Calculated properties

Task: estimate the RPBE + transition-state theory with r²SCAN vibrations result for dinickel silicide (Pnma, orthorhombic) (ideal stoichiometry) (remark: the same calculation in r2SCAN missed its lab check on diffusion in compounds; a lower path may exist).
Answer: activation energy for net-transport (non-tracer) diffusion of Ni along the c axis at 300 °C 1.76 eV, log₁₀ of the c-axis Ni diffusivity for net mass transport (not the tracer diffusivity) in cm²/s at 100 °C -25.7, log₁₀ of the c-axis Ni diffusivity for net mass transport (not the tracer diffusivity) in cm²/s at 300 °C -17.3 and log₁₀ of the c-axis Ni diffusivity for net mass transport (not the tracer diffusivity) in cm²/s at 400 °C -15.0

Task: estimate the r²SCAN + transition-state theory with r²SCAN vibrations result for Ni2Al3 (P-3m1, trigonal) (ideal stoichiometry) (remark: this method missed its lab check on diffusion in compounds; leaves out a mechanism that could be faster; a lower path may exist).
Answer: Ea of Ni net-transport diffusivity (not tracer) at 300 °C, ⊥ c 3.24 eV, common logarithm of the basal-plane net-transport diffusivity (not the tracer value) of nickel in cm²/s at 100 °C -44.2, common logarithm of the basal-plane net-transport diffusivity (not the tracer value) of nickel in cm²/s at 300 °C -28.9, common logarithm of the basal-plane net-transport diffusivity (not the tracer value) of nickel in cm²/s at 400 °C -24.6, in-plane (basal) D0 for net mass transport of Ni, non-tracer 0.4 cm²/s and activation volume for Ni diffusion perpendicular to the c axis, net transport rather than tracer -0.01 atomic volumes

Task: estimate the RPBE + transition-state theory with r²SCAN vibrations result for nickel monoaluminide (Pm-3m, cubic) (ideal stoichiometry) (remark: the same calculation in r2SCAN missed its lab check on diffusion in compounds; a lower path may exist).
Answer: diffusion activation energy Q of Ni for net transport, not tracer diffusion, at 300 °C 3.01 eV, log10 of the mass-transport (non-tracer) diffusion coefficient of Ni in cm²/s at 100 °C -40.8, log10 of the mass-transport (non-tracer) diffusion coefficient of Ni in cm²/s at 300 °C -26.6 and log10 of the mass-transport (non-tracer) diffusion coefficient of Ni in cm²/s at 400 °C -22.7

Task: estimate the PBEsol + transition-state theory with r²SCAN vibrations result for Ni5Al3 (Cmmm, orthorhombic) (no deviation from stoichiometry, axial ratio b/a greater than 1) (remark: the same calculation in r2SCAN missed its lab check on diffusion in compounds; a lower path may exist).
Answer: Ea of the net-transport (non-tracer) diffusivity of Ni along a at 300 °C 2.41 eV, log₁₀(Da / cm² s⁻¹) for net Ni transport at 100 °C (non-tracer) -34.2, log₁₀(Da / cm² s⁻¹) for net Ni transport at 300 °C (non-tracer) -22.8 and log₁₀(Da / cm² s⁻¹) for net Ni transport at 400 °C (non-tracer) -19.7